Calculated properties

AgAsO2 [C2, monoclinic] by DFT-r2SCAN => ferroelectric switching barrier (upper bound) 58.9 meV per atom, upper limit on the depth of the polar energy well 58.9 meV per atom, intrinsic coercive field Ec (upper bound) 22.2 MV/cm
Tl3AsO4 [P63] by DFT-r2SCAN => ferroelectric switching barrier (upper bound) 45.0 meV per atom, upper limit on the depth of the polar energy well 40.9 meV per atom, total-energy difference E(nonpolar reference) − E(polar) 40.9 meV per atom
beta-Li3PO4 [Pmn21] by DFT-r2SCAN => ferroelectric switching barrier (upper bound) 111 meV per atom, upper limit on the depth of the polar energy well 111 meV per atom, total-energy difference E(nonpolar reference) − E(polar) 111 meV per atom